Simulation summary

## cubic Zn$_{55}$Mo$_{8}$S (space group Fm$\bar{3}$m), no spin
r²SCAN results
V/N: 14 A^3/atom

## Ba6Bi13Se26 (space group Pm)
r2SCAN+rVV10 results
particle elongation (Gibbs–Wulff construction): 1.01
equilibrium morphology flatness: 1.09
Wulff area ratio A$_{hkl}$/A$_{total}$ for the dominant form: 16 %
weighted surface energy of the Wulff shape: 0.47 J m⁻²
E$_{f}$ of a 5 nm nanoparticle: -0.855 eV per atom
equilibrium morphology sphericity: 0.93

## cubic IrCr$_{2}$ (space group Fd$\bar{3}$m)
r²SCAN results
G-modulus: 155 GPa
modulus of elasticity in tension: 398 GPa

## tetragonal Ti$_{2}$Si(111) (space group I4/mcm)
r²SCAN results
γ$_{surf}$: 2.5 J m⁻²

## rhombohedral WNb$_{2}$Ba$_{4}$O$_{12}$ (space group R$\bar{3}$m)
HSE06 results
smallest HSE06 direct gap between the first and second conduction bands near the band edge (up to 5 eV): 0.15 eV

## cubic Mn$_{3}$GeC (space group Pm$\bar{3}$m)
r²SCAN results
largest atom-resolved magnetic moment: 3.00 Bohr magnetons
magnetisation μ$_{0M}$: 0.00 T
magnitude of the spin polarisation of the Fermi-level density of states: 0.00 %
FM stabilisation energy against the most favourable competing order: -57 meV per magnetic atom

## Ta2Cr (space group P42/mnm)
r2SCAN+rVV10 results
ΔH$_{f}$: 0.1 eV per atom

## hexagonal TiAs(10$\bar{1}$0) (space group P6$_{3}$/mmc), slab: large
r²SCAN results
hydrogen adsorption energy calculated with the r²SCAN functional: -0.61 eV

## tetragonal InCuGeS$_{4}$(121) (space group I$\bar{4}$)
r²SCAN results
remark: may be polar
γ$_{surf}$: 0.5 J m⁻²

## rhombohedral PdGe$_{64}$ (space group R$\bar{3}$m)
r²SCAN results
V/N: 23 A^3/atom

## orthorhombic InAgS$_{2}$ (space group Pna2$_{1}$)
r2SCAN, harmonic results
r2SCAN frequency of the lowest optical mode at Γ (negative values denote imaginary frequencies): 32 cm⁻¹
highest Γ-point phonon frequency without LO-TO splitting (r2SCAN): 329 cm⁻¹
ω$_{min}$ at cell-doubling q-points (r2SCAN, negative if imaginary): 29 cm⁻¹
most negative vibrational frequency with the r2SCAN meta-GGA (0 if all frequencies are real): 0 cm⁻¹
highest lattice vibrational frequency from the r2SCAN meta-GGA: 344 cm⁻¹
phonon DOS centroid (r2SCAN): 171 cm⁻¹

## spinel Cr$_{2}$CdSe$_{4}$ (space group Fd$\bar{3}$m)
r2SCAN+U results
largest atom-resolved magnetic moment: 3.04 Bohr magnetons
magnetisation μ$_{0M}$: 0.44 T
FM stabilisation energy against the most favourable competing order: 18 meV per magnetic atom
lab value: saturation magnetisation = 0.448 T (spinel, 4.2 K)

## Pd3Ag2S (space group P4132)
r²SCAN results
G-modulus: 23 GPa
modulus of elasticity in tension: 66 GPa

## cubic Mo$_{2}$CaO$_{4}$(311) (space group Fd$\bar{3}$m)
r2SCAN+U results
remark: may be polar
γ$_{surf}$: 1.5 J m⁻²

## orthorhombic NaBF$_{4}$
r2SCAN+rVV10 results
G-modulus: 15 GPa
modulus of elasticity in tension: 40 GPa

## monoclinic Ni$_{7}$Fe$_{5}$ (space group C2/m)
r2SCAN+rVV10 results
ρ: 8.70 g/cm3
decomposition energy ΔE$_{d}$ (compound minus competing phases): 47 meV per atom
atomization energy per atom: 4.98 eV per atom
density of states at the Fermi energy: 0.64 per eV per atom

## rhombohedral Ge$_{2}$P$_{2}$S$_{6}$ (space group R$\bar{3}$)
HSE06 results
calculated bandgap: 2.0 eV

## monoclinic Cd$_{2}$Hg$_{5}$ (space group C2/m)
r2SCAN+rVV10 results
ΔH$_{f}$: 0.0 eV per atom

## tetragonal Au$_{2}$Hf (space group I4/mmm)
r²SCAN results
ΔH$_{f}$: -0.6 eV per atom

## tetragonal Ga$_{2}$Sr$_{3}$O$_{6}$ (space group I4/mmm)
the study of doping limits (r2SCAN, against HSE06's band edges) results
E$_{CBM}$ − E$_{pin}$ for n-type doping: -0.07 eV
p-type doping limit above the VBM: 0.83 eV

## orthorhombic AlGaCaSe$_{4}$ (space group Ama2)
r2SCAN+rVV10 results
ionisation energy of a hydrogen-like donor: 61.6 meV
a$_{B}$* of a hydrogen-like donor: 10.8 Å
effective static dielectric constant seen by a point charge: 11.0

## delafossite CuSmO$_{2}$
an optimally tuned hybrid (PBE-based) results
remark: 4f levels left out
calculated energy difference ΔE$_{g}$ between the smallest direct and fundamental band gaps using the optimally tuned (OT) hybrid: 0.09 eV
optimally tuned short-range exact-exchange fraction: 27.9 %
⟨r²⟩ − ⟨r⟩² of the Wannier function used for tuning: 1.27 Å²

## yttrium aluminium monoclinic (Al$_{2}$Y$_{4}$O$_{9}$)
r2SCAN+U ΔSCF, scaled to measurement results
estimated lowest 4f→5d absorption energy of Ce³⁺: 3.15 eV

## cubic Cu$_{5}$Lu
r²SCAN results
V/N: 14 A^3/atom